DFT results

monoclinic Ge$_3$Si (P2$_1$/m, no. 11), neutral vacant Ge site (Va$_{\mathrm{Ge}}$) (site 3 of 3), 32-atom cell, Ge-rich | r²SCAN | formation energy: 2.73 eV